First-principles data

The reaction [C2H2N3]* + Ru(tmm)(CO)3 → [C2H2N3]Ru(tmm)(CO)2* + CO (Ru(tmm)(CO)3 = tricarbonyl(trimethylenemethane)ruthenium) at a full inhibitor layer of 1,2,4-triazole (bound by triazole → C2H2N3* + ½ H2; 5.6 per nm²) on bare TiN(100) (1.78 nm² cell, gas at 10 Pa) was studied in transition-state theory on optB88-vdW//r²SCAN+rVV10 (remark: not checked against measurements; with estimated vibrations), where its k_B T² d ln k_des/dT for the gaseous product at 250 °C equals 0.33 eV and its log10 k_des (k_des in s⁻¹) for the gaseous product at 250 °C equals 12.6. An O atom (bonded to 2 In, 1 Ga and 1 Zn at 1.93 to 2.22 Å) in a-InGaZnO₄ (cooling rate 3 K/ps) (pristine, quenched model 2) was studied in r²SCAN with semicore states (remark: such values missed their lab check; a learned potential made the glass), where its ¹⁷O quadrupolar coupling constant C_Q equals 2.39 MHz. a two-atom system of uncharged Si and Y in free space (classical trajectories on the repulsive branch of the lowest potential curve found, at the stated c.m. energy) was studied in scalar-relativistic LDA (remark: not checked against measurements), where its transport cross section at 100 eV equals 3.88 Å², its transport cross section at 300 eV equals 2.25 Å², its transport cross section at 1000 eV equals 1.07 Å² and its transport cross section at 3000 eV equals 0.503 Å². dissociative electron attachment to gas-phase PH₂(CF₃) producing PH₂⁻ and CF₃ was studied in CCSD(T)//ωB97X-D3(BJ) (remark: not checked against measurements), where its thermochemical threshold at 0 K equals 1.86 eV. the reaction CH3CC* → CH2CC* + H* on Al-terminated Al3Ta(110) was studied in rev-vdW-DF2 (remark: this method missed its lab check), where its reaction barrier measured from the adsorbed reactant equals 1.35 eV. Within r²SCAN+rVV10, an adatom of Cr on free-standing monolayer 2H-WS2 (remark: such values missed their lab check) is found to have a (1+/0) thermodynamic transition level above the valence band edge of 1.18 eV, a (1+/0) thermodynamic transition level below the conduction band edge of 0.79 eV and a vacuum-referenced (+1/0) charge transition level of -4.77 eV. an O vacancy near the interface of amorphous HfO2 on amorphous In3GaZn2O8 (2.9 Å into the amorphous In3GaZn2O8 from interface 1) was studied in TASK (remark: one site in one model; the glass itself may hold the carrier; includes a wider rearrangement of the stack; a lower structure may be missing; the same calculation in HSE06 missed its lab check), where its Fermi level above the amorphous In₃GaZn₂O₈ VBM at which charge states +2 and 0 have equal formation energy equals 2.02 eV. Within r²SCAN on r²SCAN+rVV10 geometries, one H2O molecule in Y₂O₃ in the amorphous state (deepest energy well in a single cell, centered 2.41 Å from the closest atom of the undisturbed matrix, with a closest contact of 1.55 Å between H and O) (remark: not checked against measurements; a learned potential made the glass; for the intact gas, which may also react with the glass) is found to have a ΔE_sol (free gas → dissolved state, negative if exothermic) of -0.86 eV. The band of the C-H stretch of CH3 bonded to N (mixed with the symmetric C-H stretch of CH3 bonded to Si; the 2nd highest in wavenumber of 3 such; one mode per cell) at the reacting site after the step SiMe3(NMe2) → SiMe3* + NMe2* on pristine m-HfO₂(1̄11) surface (1.3 nm² supercell) was studied in r²SCAN+rVV10 (remark: such values missed their lab check in r2SCAN+rVV10; the product may have lower forms), where its harmonic vibrational wavenumber ν̃ equals 3003 cm^-1, its anharmonic wavenumber ν̃_anh (Morse approximation) equals 2873 cm^-1 and its harmonic band position after H → D exchange equals 2190 cm^-1. rutile TiO₂ with 2 Ti replaced by Zn and 2 oxygen vacancies in a supercell of 8 formula units (lowest in energy of the arrangements tried, relaxed to σ_ij = 0, P1 space group, indexed on the ideal rutile cell with a ≤ b) was studied in r²SCAN+rVV10 (remark: not checked against measurements; the rutile cell is probably only metastable), where its length of lattice vector a equals 4.577 angstrom, its length of lattice vector b equals 4.636 angstrom, its lattice parameter c equals 3.022 angstrom, its volume per f.u. equals 32.04 Å^3 and its maximum deviation of the cell angles from 90° equals 1.1 degrees. Within rev-vdW-DF2, subsurface O interstitial in Pd(100) (O areal density 1.6 nm⁻², energetically preferred site in the top 2.15 Å of the solid) is found to have a frequency ν of the softest of the three localized O modes with the host held fixed of 343 cm^-1, a median of the three oxygen vibration frequencies in the rigid-lattice approximation of 392 cm^-1 and an O vibrational frequency (highest of three modes, frozen lattice) of 561 cm^-1. WF6 adsorbed on a full inhibitor layer of bis(dimethylamino)dimethylsilane (bound by SiMe2(NMe2)2 + H* → SiC4H12N* + C2H7N; 2.1 per nm²), less one molecule per cell, on amorphous SiO₂ surface with an OH density of 4.1 nm⁻² (1.45 nm² surface unit cell) was studied in r²SCAN+rVV10 (remark: one patch of a glass that a learned potential made; the reference layer relaxed to a lower form; the slab has a lower form), where its shortest F–H distance between the molecule and the surface (F in the molecule, H in the surface) equals 2.44 angstrom, its precursor W height above the top non-hydrogen atom of the undisturbed layer equals -1.2 angstrom and its Bader net charge of the adsorbate equals -0.03 e. The reaction Ge2H6(g) → Ge2H5* + H* (dissociative adsorption) at the two atoms of one dimer (bare Si and bare Si) on otherwise H-passivated Si(001)-2×1 surface (surface cell area 2.36 nm²) was studied in r²SCAN+rVV10, where its d(Ge–Si) at the TS (bond formed) equals 3.03 angstrom, its d(H–Si) at the TS (bond formed) equals 1.59 angstrom, its TS bond length of the Ge–H bond that is cleaved equals 1.83 angstrom and its lower bound on ν‡ (imaginary mode, absolute value) equals 137 cm^-1. Within ωB97M-V//ωB97X-D3(BJ), the gas-phase dissociation InMe(AsH3) → In(AsH3) + CH3 (remark: not checked against measurements) is found to have a bond strength (BDE, 0 K) of 2.36 eV. the reaction of aqueous OH⁻ with the arsenic-doped oxide model cluster SiF₃-OAs(OH)₂ that breaks the Si–O bond (microsolvated by 3 extra waters, 1 mol/L etchant, associative route) was studied in ωB97M-V/SMD//B3LYP-D4 (remark: this method missed its lab check), where its Gibbs energy of the third reaction intermediate (adduct) minus the summed Gibbs energies of the individual reactants at 25 °C equals -37.1 kJ/mol, its Gibbs free energy change from the separated reactants to the fourth intermediate (an adduct) at 25 °C equals -12.7 kJ/mol and its Gibbs free energy of the product complex relative to the separated reactants at 25 °C equals -69.0 kJ/mol. Within transition-state theory on optB88-vdW//r²SCAN+rVV10, the reaction Hf(NEtMe)4 → C12H31HfN4* + H* (by C-H scission; Hf(NEtMe)4 = tetrakis(ethylmethylamido)hafnium) at a full inhibitor layer of bis(dimethylamino)dimethylsilane (bound by SiMe2(NMe2)2 → SiC4H12N* + C2H6N*; 1.3 per nm²), less one molecule per cell, on W(110) (clean surface) (A = 1.48 nm², P = 10 Pa) (remark: not checked against measurements; with estimated vibrations) is found to have a log10 of the net rate per site in s⁻¹ at 150 °C, ignoring competing reactions of 4.1, a log10 of the net rate per site in s⁻¹ at 250 °C, ignoring competing reactions of 4.1 and a log10 of the net rate per site in s⁻¹ at 350 °C, ignoring competing reactions of 4.0.